First-principles data

ωB97M-V/SMD//B3LYP-D4 run on TS1 structure on the aqueous-phase pathway for Si–O scission of Si(OH)F2-OSi(OH)3 (a molecular model of SiO2) by the OH⁻ anion, 3 further explicit waters, etchant at 1 mol/L, associative path; at this point: Si-O forms and H transfer finished: Si-O Wiberg bond order (bond to the leaving group) = 0.74, intrinsic atomic orbital charge on the central Si = 1.99 e, intrinsic atomic orbital charge on the leaving O = -1.03 e, Si-O Wiberg bond order (forming bond) = 0.25
ωB97M-V/SMD//B3LYP-D4 run on first transition state in the aqueous cleavage of the Si-O bond of Si(CH3)(OCH3)(CH2OC(O)(C(CH3)(=CH2)))-OCH3 by acid hydrolysis with H3O⁺, 3 further explicit waters, etchant at 1 mol/L, associative path; at this point: Si-O forms and H transfer finished: Si-O Wiberg bond order (bond to the leaving group) = 0.51, intrinsic atomic orbital charge on the central Si = 1.64 e, intrinsic atomic orbital charge on the leaving O = -0.59 e, Si-O Wiberg bond order (forming bond) = 0.16
ωB97M-V/SMD//B3LYP-D4 run on intermediate in the aqueous cleavage of the Si-O bond of Si(CH3)2(OH)-OH (a cluster model of a low-k organosilicate) by F⁻, 3 further explicit waters, etchant at 1 mol/L, associative path; at this point: adduct finished: Si-O Wiberg bond order (bond to the leaving group) = 0.67, intrinsic atomic orbital charge on the central Si = 1.71 e, intrinsic atomic orbital charge on the leaving O = -0.89 e, Si-F Wiberg bond order (new bond) = 0.42
ωB97M-V/SMD//B3LYP-D4 run on second transition state in the aqueous cleavage of the Si-O bond of Si(CH3)(OH)2-OSiH3 (a cluster model of a low-k organosilicate) by water (helped by H2SO4), 3 further explicit waters, etchant at 1 mol/L, its parts already together, associative path; at this point: H transfer finished: Si-O Wiberg bond order (bond to the leaving group) = 0.45, intrinsic atomic orbital charge on the central Si = 1.78 e, intrinsic atomic orbital charge on the leaving O = -0.92 e
ωB97M-V/SMD//B3LYP-D4 run on the second transition state in the aqueous cleavage of the Si-O bond of Si(OH)3-OH by HF, 2 further explicit waters, etchant at 1 mol/L, associative path; at this point: 2 H transfers finished: Si-O Wiberg bond order (bond to the leaving group) = 0.54, intrinsic atomic orbital charge on the central Si = 1.92 e, intrinsic atomic orbital charge on the leaving O = -0.89 e
ωB97M-V/SMD//B3LYP-D4 run on sixth transition state in the aqueous cleavage of the Si-O bond of SiF3-OSiH3 (a cluster model of SiO2) by water (helped by F⁻), 3 further explicit waters, etchant at 1 mol/L, associative path; at this point: Si-O breaks finished: Si-O Wiberg bond order (bond to the leaving group) = 0.12, intrinsic atomic orbital charge on the central Si = 2.08 e, intrinsic atomic orbital charge on the leaving O = -0.90 e
ωB97M-V/SMD//B3LYP-D4 run on first transition state in the aqueous cleavage of the Si-O bond of SiF3-OB(OH)3⁻ (a cluster model of borosilicate glass) by H3PO4, 3 further explicit waters, etchant at 1 mol/L, associative path; at this point: Si-O forms finished: Si-O Wiberg bond order (bond to the leaving group) = 0.80, intrinsic atomic orbital charge on the central Si = 2.04 e, intrinsic atomic orbital charge on the leaving O = -0.90 e, Si-O Wiberg bond order (forming bond) = 0.25
ωB97M-V/SMD//B3LYP-D4 run on second transition state in the aqueous cleavage of the Si-O bond of Si(OH)3-OGa(OH)2(H2O) (a cluster model of a silicate of Ga) by acid hydrolysis with H3O⁺, 3 further explicit waters, etchant at 1 mol/L, associative path; at this point: H transfer finished: Si-O Wiberg bond order (bond to the leaving group) = 0.57, intrinsic atomic orbital charge on the central Si = 1.89 e, intrinsic atomic orbital charge on the leaving O = -0.81 e